Within r²SCAN, the Al6HfNb(010) surface (space group #12) (slab thickness = 7.8 Å) (remark: doubtful: it includes the strain energy of another functional's geometry) is found to have an E_surf of 2.02 J/m².